Computed values

When a single gas-phase pair of neutral Ne and Ta atoms (zero of energy at infinitely separated atoms, lowest electronic state obtained) is calculated with scalar-relativistic ωB97M-V (remark: not checked against measurements; lacks spin-orbit coupling, which matters here), the interatomic potential at 2.4 Å is 0.356 eV, the interatomic potential at 2.6 Å is 0.210 eV, the interatomic potential at 2.8 Å is 0.120 eV and the interatomic potential at 3 Å is 0.063 eV.

We ran scalar-relativistic Hartree-Fock on a single gas-phase pair of neutral Na and As atoms (zero of energy at infinitely separated atoms, lowest electronic state obtained) (remark: not checked against measurements) and found that its interatomic potential at 1.1 Å is 40.04 eV, its interatomic potential at 1.2 Å is 27.61 eV, its interatomic potential at 1.3 Å is 19.75 eV, its interatomic potential at 1.4 Å is 14.55 eV, its interatomic potential at 1.5 Å is 10.99 eV and its interatomic potential at 1.6 Å is 8.276 eV.

When a single gas-phase pair of neutral H and Sc atoms (zero of energy at infinitely separated atoms, lowest electronic state obtained) is calculated with scalar-relativistic PBE0 (remark: not checked against measurements), the interatomic potential at 1.2 Å is 0.708 eV, the interatomic potential at 1.3 Å is -0.503 eV and the interatomic potential at 1.4 Å is -1.304 eV.

When a single gas-phase pair of neutral He and Tc atoms (zero of energy at infinitely separated atoms, lowest electronic state obtained) is calculated with scalar-relativistic PBE0 (remark: not checked against measurements), the interatomic potential at 1.3 Å is 4.163 eV, the interatomic potential at 1.4 Å is 2.797 eV, the interatomic potential at 1.5 Å is 2.039 eV, the interatomic potential at 1.6 Å is 1.618 eV, the interatomic potential at 1.8 Å is 0.831 eV and the interatomic potential at 2 Å is 0.482 eV.

When a single gas-phase pair of neutral K and Sr atoms (zero of energy at infinitely separated atoms, lowest electronic state obtained) is calculated with scalar-relativistic Hartree-Fock (remark: not checked against measurements), the interatomic potential at 0.25 Å is 7893.3 eV, the interatomic potential at 0.3 Å is 5177.5 eV, the interatomic potential at 0.35 Å is 3608.5 eV, the interatomic potential at 0.4 Å is 2573.8 eV, the interatomic potential at 0.45 Å is 1824.7 eV and the interatomic potential at 0.5 Å is 1332.4 eV.

When a single gas-phase pair of neutral Ga and Au atoms (zero of energy at infinitely separated atoms, lowest electronic state obtained) is calculated with scalar-relativistic ωB97M-V (remark: not checked against measurements), the interatomic potential at 0.35 Å is 8479.1 eV, the interatomic potential at 0.4 Å is 5800.3 eV, the interatomic potential at 0.45 Å is 4096.4 eV, the interatomic potential at 0.5 Å is 2940.3 eV, the interatomic potential at 0.6 Å is 1542.0 eV and the interatomic potential at 0.7 Å is 856.6 eV.

When a single gas-phase pair of neutral Cs and Pb atoms (zero of energy at infinitely separated atoms, lowest electronic state obtained) is calculated with scalar-relativistic PBE0 (remark: not checked against measurements), the interatomic potential at 0.9 Å is 615.4 eV, the interatomic potential at 1 Å is 393.6 eV and the interatomic potential at 1.1 Å is 256.6 eV.

We ran scalar-relativistic ωB97M-V on an isolated pair of neutral P and As atoms (lowest electronic state found, relative to the separate atoms) (remark: not checked against measurements) and found that its interatomic potential at 0.2 Å is 9355.9 eV, its interatomic potential at 0.25 Å is 5828.5 eV, its interatomic potential at 0.3 Å is 3774.6 eV, its interatomic potential at 0.35 Å is 2553.4 eV, its interatomic potential at 0.4 Å is 1802.8 eV and its interatomic potential at 0.45 Å is 1322.2 eV.

We ran scalar-relativistic MP2 on a single gas-phase pair of neutral K and V atoms (zero of energy at infinitely separated atoms, lowest electronic state obtained) (remark: not checked against measurements) and found that its interatomic potential at 0.6 Å is 529.7 eV, its interatomic potential at 0.7 Å is 314.8 eV, its interatomic potential at 0.8 Å is 185.1 eV, its interatomic potential at 0.9 Å is 116.2 eV, its interatomic potential at 1 Å is 78.59 eV and its interatomic potential at 1.1 Å is 52.00 eV.

We ran scalar-relativistic LDA on a single gas-phase pair of neutral Ga and In atoms (zero of energy at infinitely separated atoms, lowest electronic state obtained) (remark: not checked against measurements) and found that its interatomic potential at 1.3 Å is 41.44 eV, its interatomic potential at 1.4 Å is 26.24 eV, its interatomic potential at 1.5 Å is 16.50 eV, its interatomic potential at 1.6 Å is 10.15 eV, its interatomic potential at 1.8 Å is 3.152 eV and its interatomic potential at 2 Å is 0.051 eV.

We ran scalar-relativistic CCSD(T) on a single gas-phase pair of neutral Si and Nb atoms (zero of energy at infinitely separated atoms, lowest electronic state obtained) (remark: not checked against measurements) and found that its interatomic potential at 1.2 Å is 43.28 eV, its interatomic potential at 1.3 Å is 27.16 eV, its interatomic potential at 1.4 Å is 16.78 eV, its interatomic potential at 1.5 Å is 10.33 eV, its interatomic potential at 1.6 Å is 5.298 eV and its interatomic potential at 1.8 Å is 0.007 eV.

When an isolated pair of neutral Mg and Si atoms (lowest electronic state found, relative to the separate atoms) is calculated with scalar-relativistic LDA (remark: not checked against measurements), the interatomic potential at 1.4 Å is 11.98 eV, the interatomic potential at 1.5 Å is 8.450 eV, the interatomic potential at 1.6 Å is 5.591 eV, the interatomic potential at 1.8 Å is 1.790 eV, the interatomic potential at 2 Å is -0.217 eV and the interatomic potential at 2.2 Å is -1.142 eV.